* K2LaUS4 (P2/m): r²SCAN+rVV10 site-resolved magnetic moment (La) 0.04 Bohr magnetons, site-resolved magnetic moment (U) 2.58 Bohr magnetons
* triclinic CuIrF6 (No. 2): r²SCAN+U site-resolved magnetic moment (Cu) 0.79 Bohr magnetons, site-resolved magnetic moment (Ir) 0.53 Bohr magnetons